| Formula | System | Theory | Remark | EA [eV] |
|---|---|---|---|---|
| Ga2 S1 Se1 | 2D form | GGA-PBEsol | doubtful | 3.9 |